We ran r2SCAN on As2O3 [P21] and found that its ion-clamped dielectric constant (r²SCAN) is 3.65.
When Lu2Ag2Sn [P4/mbm] is calculated with r2SCAN, the K_0 is 82 GPa.
When In31AgP32 [#215] is calculated with r²SCAN+rVV10, the net magnetization is 0.00 μB/atom.
We ran HSE06 on SnY16C7S8 [#2] and found that its volume is 19.8 Å³/atom.